Calculated properties

With PET-MAD-S 1.6 (machine-learned potential), we obtain for MgHf3C in Pm-3m a bulk modulus B of 121 GPa.
Experimentally, Pt0.5Ni0.5 (alloy, disordered fcc, Fm-3m) has a band gap of 0 eV (a metal, no gap). Calculations on L10 PtNi in P4/mmm, #123 with LDA (VWN) yield a computed E$_{gap}$ of 0.00 eV.